First-principles data

Task: estimate the r²SCAN-L result for P substituting for C (next to 1 Al) in Y5Al3C4 (P4/mbm) (1 in 16).
Answer: DOS within ~0.4 eV of EF 0.295 states/eV per atom

Task: estimate the HSE06 result for rhombohedral AlMgZnSbO6 (R3).
Answer: mean atomic volume 10.0 Å³/atom

Q: What does PBEsol give for the (100) surface of CaY2O2 (I4/mmm) (5.8 Å film)?
A: The calculated energy band gap is 0.00 eV.

Q: What does PBEsol give for monoclinic Pb5S2SeTe2 (C2/m)?
A: The E_form is -0.46 eV atom⁻¹.

Task: estimate the r²SCAN result for tetragonal NbS2 (P42/mnm).
Answer: DOS within ~0.4 eV of EF 0.541 states/eV per atom

Task: estimate the r²SCAN+rVV10 result for NiTl2OsO6 (Fm-3m) (remark: not the ground state).
Answer: highest spin moment of any atom 1.735 μB

Q: What does PBEsol+DMFT give for monoclinic Mn4GaAl5(100) surface (C2/m) (film thickness 11.8 Å)?
A: The calculated energy band gap is 0.00 eV.

Q: What does BLYP give for the (100) surface of Ca2Zn3 (Immm) (6.6 Å film)?
A: The work function Φ is 1.89 eV.